reaction Si2Cl6* → SiCl2SiCl3* + Cl* on Si-terminated IrSi(011) (axes b < a < c) precovered with 3.8 PF3 per nm², 1.57 nm² surface supercell
functional: RPBE//rev-vdW-DF2
remark: the saddle has no imaginary mode on a rigid slab; the saddle is mainly another motion than the bond's breaking
energy of the transition state relative to the gas-phase reactant: 2.52 eV
energy of the transition state less that on the clean surface, both relative to the gas: 1.01 eV

RuOF4* → RuOF3* + F* on Ru(0001) already carrying 15.7 × 10¹⁴ Zn adatoms/cm², 1.02 nm² surface supercell
functional: rev-vdW-DF2
remark: this method missed its lab check on clean surfaces' barriers; the barrier may be far too high, as the path may not begin at the reactant's lowest pose
energy of the transition state relative to the gas-phase reactant: -2.36 eV

the reaction MoCl5* → MoCl4* + Cl* on Si-terminated tetragonal MoSi2(112) precovered with 5.6 I per nm², 1.24 nm² cell
functional: optB88-vdW//rev-vdW-DF2
remark: the same calculation in rev-vdW-DF2 missed its lab check on clean surfaces' barriers; the surface itself rearranges; the layer rearranges into a higher form than its reference, and a lower one may exist; the search may have missed a lower arrangement of the layer; any barrier to entering the layer is left out
energy of the transition state relative to the gas-phase reactant: -1.01 eV

N2H4* → NH2NH* + H* on Mo(110) already carrying 5.3 × 10¹⁴ Cl adatoms/cm², 1.12 nm² surface supercell
functional: r2SCAN+rVV10//rev-vdW-DF2
remark: the same calculation in rev-vdW-DF2 missed its lab check on clean surfaces' barriers; the layer rearranges into a higher form than its reference, and a lower one may exist; any barrier to entering the layer is left out
energy of the transition state relative to the gas-phase reactant: -0.85 eV

surface reaction SiH3N(C(CH3)(NCH(CH3)2))(CH(CH3)2)(ads) → SiH2N(C(CH3)(NCH(CH3)2))(CH(CH3)2)(ads) + H(ads) on Co(0001)
functional: optB88-vdW//rev-vdW-DF2
remark: the same calculation in rev-vdW-DF2 missed its lab check; the path may rise further; it probably has a faster way to split; only an estimate, as no saddle converged; further bonds break past the saddle
energy of the transition state relative to the gas-phase reactant: -0.58 eV

surface reaction Si2H6* → SiH3SiH2* + H* over Ir(111) at a Me-amd coverage of 2.5 per nm², 1.61 nm² cell, Me-amd: N,N'-dimethylacetamidinate
functional: rev-vdW-DF2
remark: this method missed its lab check on clean surfaces' barriers; the saddle is mainly another motion than the bond's breaking; further bonds break past the saddle
energy of the transition state relative to the gas-phase reactant: -0.17 eV

Si3H8* dissociation to SiH3SiHSiH3* + H* on the (112) face of Si-terminated tetragonal WSi2 carrying 4.8 CH3 per nm², 1.24 nm² surface supercell
functional: RPBE//rev-vdW-DF2
remark: the barrier may be too high, as the path starts above the reactants' lowest state; the surface itself rearranges; the layer rearranges into a higher form than its reference, and a lower one may exist
energy of the transition state relative to the gas-phase reactant: 2.45 eV
energy of the transition state less that on the clean surface, both relative to the gas: 1.75 eV

reaction Ti(CH3CH(CH3)O)4* → Ti(CH3CH(CH3)O)3(CH3C(CH3)O)* + H* on Si-terminated C54-TiSi2(111) precovered with 13.2 H per nm², 1.82 nm² surface supercell
functional: rev-vdW-DF2
remark: this method missed its lab check on clean surfaces' barriers; the layer has a lower arrangement that the search missed; the surface itself rearranges; the layer rearranges into a higher form than its reference, and a lower one may exist; the search may have missed a lower arrangement of the layer; may include a further rebuilding of the surface
energy of the transition state relative to the gas-phase reactant: -0.24 eV
energy of the transition state less that on the clean surface, both relative to the gas: 0.53 eV

Si3H8(ads) → SiH3SiH2(ads) + SiH3(ads) on the Si-terminated (10-12) surface of TaSi2 at a CH3O precoverage of 7.9 nm⁻², 1.53 nm² surface supercell
functional: r2SCAN+rVV10//rev-vdW-DF2
remark: the same calculation in rev-vdW-DF2 missed its lab check on clean surfaces' barriers; the layer has a lower arrangement that the search missed; the surface itself rearranges; counts from the reactant's rearranged layer; the top may be too high, as its layer is in a higher form than the reactant's; the search may have missed a lower arrangement of the layer; may include a further rebuilding of the surface; getting through the layer probably has a higher barrier; only an estimate, as no saddle converged
energy of the transition state relative to the gas-phase reactant: 1.05 eV

the reaction Al(CH3)2F* → Al(CH3)F* + CH3* on Pt(111)
functional: RPBE//rev-vdW-DF2
remark: further bonds break past the saddle
energy of the transition state relative to the gas-phase reactant: -1.04 eV

reaction Ni(CH2CHCH2)(Cp)* → Ni(Cp)* + CH2CHCH2* on Ni-terminated δ-Ni2Si(100) (axes b < a < c) precovered with 3.8 Cl per nm², 1.05 nm² surface supercell
functional: optB88-vdW//rev-vdW-DF2
remark: the same calculation in rev-vdW-DF2 missed its lab check on clean surfaces' barriers; the barrier may be too high, as the path starts above the reactants' lowest state; the layer rearranges into a higher form than its reference, and a lower one may exist
energy of the transition state relative to the gas-phase reactant: -1.88 eV

reaction Rh(CH2CHCHCH2)(Cp)* → Rh(cyclo[CCHCHCHCH])(CH2CHCHCH2)* + H* on Rh(211) precovered with 7.9 O per nm², 1.78 nm² surface supercell
functional: RPBE//rev-vdW-DF2
remark: the surface itself rearranges; the layer rearranges into a higher form than its reference, and a lower one may exist
energy of the transition state relative to the gas-phase reactant: 1.72 eV
energy of the transition state less that on the clean surface, both relative to the gas: 2.39 eV

fragmentation of surface-bound SiH3N(CH3)2 into N(CH3)2 and SiH3 adsorbates on Si-terminated Mo3Si(110) after preadsorption of 17.7 × 10¹⁴ Mo atoms/cm², 1.35 nm² surface supercell
functional: rev-vdW-DF2
remark: this method missed its lab check on clean surfaces' barriers; further bonds break past the saddle
energy of the transition state relative to the gas-phase reactant: -3.34 eV
energy of the transition state less that on the clean surface, both relative to the gas: -2.62 eV

the reaction AlH2(acac)* → AlH2* + acac* on Al-terminated Ni2Al3(10-11), acac: acetylacetonate
functional: rev-vdW-DF2
remark: this method missed its lab check; the saddle has no imaginary mode on a rigid slab; the barrier may be far too high, as the path may not begin at the reactant's lowest pose
energy of the transition state relative to the gas-phase reactant: -2.18 eV

fragmentation of surface-bound RuH2(PF3)4 into RuH2(PF3)3 and PF3 adsorbates on Al-terminated RuAl(100) after preadsorption of 13.6 × 10¹⁴ H atoms/cm², 1.61 nm² surface supercell
functional: RPBE//rev-vdW-DF2
remark: any barrier to entering the layer is left out; only an estimate, as no saddle converged
energy of the transition state relative to the gas-phase reactant: 1.09 eV

Ti(CH3)Cl3(ads) → Ti(CH3)Cl2(ads) + Cl(ads) on Al3Ti(110) (Al termination, Al precoverage 17.1 nm⁻²), 1.4 nm² surface supercell
functional: RPBE//rev-vdW-DF2
remark: DFT didn't follow the whole path
energy of the transition state relative to the gas-phase reactant: 0.62 eV